[HSE06] cubic MgO in Fm-3m, #225, complex of a magnesium monovacancy and a lithium atom occupying a magnesium lattice site, charge 0, spin 1/2, about C2v symmetry, nucleus: Mg with 6 O at 2.02 to 2.32 Å, 2.32 Å from the atom with the most spin, mean of 4 alike: quadrupole coupling eQVzz/h of ²⁵Mg = 8.93 MHz, field-gradient asymmetry η = 0.25, net spin on the atom (in its Voronoi cell) = -0.001 electrons